First-principles data

Within DFT-PBEsol, V3Rh2Pt (P4/mmm) is found to have a lowest q = 0 optical phonon frequency ν_opt (minus sign if imaginary) of 82.48 cm^-1.
Within DFT-HSE06, Hf2TaVS8 (P3m1) is found to have a magnetic moment of 0.1 μ_B/atom.
LiSe (Cmce) was studied in DFT-r2SCAN, where its direction-averaged hole mass m_h (harmonic mean) equals 0.746 m_0.
Within DFT-r2SCAN, CaSrS2O8 (R-3) (ε_[0001] = -0.8%, uniaxial) is found to have a conduction-band effective mass of 0.48 m_0.
Within DFT-HSE06, AgSeO2F (P21/m) is found to have a calculated VBM–CBM gap of 3.5 eV.
Within DFT-r2SCAN, LiAs3O8 (C2/m) is found to have a conduction-band effective mass of 0.53 m_0.
Within DFT-r2SCAN, RbLiPtF6 (P-31m) is found to have a formation energy from the elements of -1.7 eV per atom.
Within DFT-PBEsol, LiSr2AgP2 (P-6m2) is found to have a crystallographic density D_x of 4.397 g/cm³, a mean nearest-neighbour (NN) spacing of 2.748 angstrom, a lattice parameter a of 4.357 angstrom, a c-axis length of 8.087 angstrom and a mean Sr-site bond distance (CN = 12) of 3.227 angstrom.
Bi2In2Sb2S9 (C2/m) was studied in DFT (LDA) (remark: doubtful: it includes the strain energy of another functional's geometry), where its formation energy from the elements equals -0.5 eV per atom.
NiTaTi2 (P4/mmm) was studied in MACE-MPA-0 (machine-learned potential) (remark: doubtful: it relaxed to a cell whose proportions differ from the given one's by over 8%), where its bulk elastic modulus equals 153 GPa.
BaSbAs (P21/m) (-0.5% uniaxial strain along [001]) was studied in DFT-r2SCAN, where its E_strained − E_unstrained equals 0.139 meV per atom and its uniaxial stress σ (positive in tension) equals -0.242 GPa.
Within DFT-PBEsol, Al5Zn3Sr2 (P-4m2) ((110)-plane biaxial strain: -1.5%) is found to have a V/N of 20 Å³/atom.
Within DFT (LDA), MgAu3 (I4/mmm) is found to have an electronic density of states near the Fermi level (within about 0.2 eV) of 0.297 states/eV per atom and a Fermi-surface average of v_F of 11.04 10⁵ m/s.
PbSn4Se5 (I4/m) (ε_[100] = -1.2%, uniaxial) was studied in PET-MAD-S 1.6 (machine-learned potential), where its V/N equals 28 Å³/atom.
GaAgY (C2/m) was studied in DFT-PBEsol, where its electronic density of states near the Fermi level (within about 0.2 eV) equals 0.500 states/eV per atom.
Hf3Zr3PtSb2 (P-62m) was studied in DFT-PBEsol, where its V/N equals 21 Å³/atom.
Within DFT-PBEsol, Ga5CoFe4 (P4/mmm) ((001)-plane biaxial strain: -2%) is found to have a lattice parameter a of 2.794 angstrom, a c-axis length of 14.61 angstrom, a crystallographic density D_x of 9.185 g/cm³, a mean nearest-neighbour (NN) spacing of 2.456 angstrom, a smallest first-neighbour distance of cobalt of 2.454 angstrom and a longest Co–neighbour distance in the first coordination sphere of 2.454 angstrom.
GaCuMg4 (I422) was studied in WC, where its electronic density of states near the Fermi level (within about 0.2 eV) equals 0.363 states/eV per atom.
Within DFT-PBEsol, cadmium chromium selenide (Fd-3m) (same cell size and shape as CdCr2S4) is found to have an electronic density of states near the Fermi level (within about 0.4 eV) of 0.211 states/eV per atom, a spin polarization P close to the Fermi level of 69.40 % and a maximum spin magnetic moment on a single atom of 2.813 μ_B.
KMn2H7 (Cmmm) was studied in TM, where its magnetic moment equals 0.6 μ_B/atom.
TiAuF6 (Fm-3m) (on the lattice of HfAuF6) was studied in DFT-PBEsol, where its electronic density of states near the Fermi level (within about 0.2 eV) equals 0.719 states/eV per atom.
Within DFT-PBEsol, ZrTiCo2 (Fm-3m) (-2.4% biaxial strain in the (111) plane) is found to have a V/N of 14 Å³/atom.
Hg2KCl5 (Immm) was studied in vdW-DF-cx (remark: doubtful: it relaxed to a cell whose proportions differ from the given one's by over 8%), where its V/N equals 25 Å³/atom.
Y2Co2CIn2 (C2/m) (at 10 GPa) was studied in DFT-r2SCAN, where its V/N equals 17 Å³/atom.